Within r2SCAN+SOC, Sb$_2$TeSe$_2$ in R$\bar{3}$m, rhombohedral (remark: The undoped crystal's own electrons and holes change the coefficient by 10 μV/K or more up to 10¹⁹ per cm³ at 600 K and up to 10²⁰ at 900 K, and the second set's often at heavier doping and lower temperature too. Those values, of which some even have their sign reversed, hang on the gap, and on giving electrons and holes the same relaxation time. r2SCAN usually makes a gap too narrow. HSE06 gives these bands a gap of 0.50 eV) is found to have a σ$_a$/τ (undoped, 600 K) of 0.23 ×10¹⁸ per Ω m s, a σ$_a$/τ (undoped, 900 K) of 1.6 ×10¹⁸ per Ω m s, a conductivity-to-relaxation-time ratio (undoped, c direction, 300 K) of 0.00040 ×10¹⁸ per Ω m s, a conductivity-to-relaxation-time ratio (undoped, c direction, 600 K) of 0.086 ×10¹⁸ per Ω m s and a conductivity-to-relaxation-time ratio (undoped, c direction, 900 K) of 0.71 ×10¹⁸ per Ω m s.
SrIrPdGe$_2$ in P4/nmm, tetragonal was studied in r2SCAN meta-GGA, where its main component V$_{zz}$ of the EFG tensor at Ir equals -3.47 ×10²¹ V/m² and its EFG asymmetry (Ir) equals 0.00.
Within r2SCAN meta-GGA, Sc$_3$IrSi$_3$ in C2/m, monoclinic is found to have a main component V$_{zz}$ of the EFG tensor at Ir of 12.1 ×10²¹ V/m², an EFG asymmetry (Ir) of 0.78, an absolute value of eQV_zz/h at the iridium nucleus of 238 MHz and a highest-frequency Ir NQR line of 131 MHz.
Within r2SCAN meta-GGA, Cs$_2$IrAgH$_6$ in P$\bar{3}$m1, trigonal is found to have an absolute value of eQV_zz/h at the iridium nucleus of 173 MHz and a highest-frequency Ir NQR line of 86.7 MHz.
Within HSE06+SOC, WS2 in P-6m2 is found to have a c-axis Seebeck coefficient α$_c$ (undoped, T = 900 K) of -145 uV/K.
Within r2SCAN meta-GGA, Ca2IrGa7 in P-4m2 is found to have a main component V$_{zz}$ of the EFG tensor at Ir of -20.4 ×10²¹ V/m² and an EFG asymmetry (Ir) of 0.00.
Within r2SCAN+SOC, InVF$_3$ in C2/m, monoclinic is found to have a local orbital moment on V with [0.37 0 1] as the spin quantisation axis of -0.025 μB.
LaFePdSi$_2$ in I$\bar{4}$m2, tetragonal was studied in r2SCAN meta-GGA, where its critical temperature for antiferromagnetic order equals 403 K, its mean-field transition temperature T$_{MF}$ equals 563 K, its Curie-Weiss temperature θ$_{CW}$ equals -135 K, its bandwidth of spin-wave excitations equals 150 meV and its maximum magnon propagation speed equals 50 km s⁻¹.
Within r2SCAN+SOC, MgCo$_2$NiC in P4/mmm, tetragonal is found to have a Co orbital moment for magnetization along the c axis of 0.051 μB.
AgFe3(SO4)2(OH)6 in R-3m (at 300 K) was studied in r2SCAN+U, where its percent of heat-carrying phonon scattering due to four-phonon processes equals 24 and its off-diagonal contribution to lattice thermal conductivity in percent equals 36.
LaCr$_2$C$_2$ in I4/mmm, tetragonal was studied in r2SCAN meta-GGA (remark: The state that began with all its spins parallel has moments of quite other sizes, and lies 66 meV per spin above this order in r2SCAN, which is far less than in the model. So its spins don't follow the model, and none of these values can be relied on), where its Curie-Weiss temperature θ$_{CW}$ equals -57 K.
The 189Os Mössbauer spectrum of Na$_2$Li$_2$OsO$_6$ in P$\bar{3}$1m, trigonal was studied in r2SCAN meta-GGA, where its electric quadrupole interaction parameter eQV_zz for osmium equals 1.41 mm/s, its main component V$_{zz}$ of the EFG tensor at Os equals 1.98 ×10²¹ V/m² and its EFG asymmetry (Os) equals 0.00.